- Ge(100)-(2×1) with one H on each dimer atom and adsorbed CF2, non-dissociative adsorption, θ = 0.78 nm⁻²: r2SCAN+rVV10 (remark: at best metastable, as a reacted form is lower in r2SCAN+rVV10) q_ads (Bader, net) -0.24 e, shift in the local vacuum level above the surface upon adsorption 0.21 eV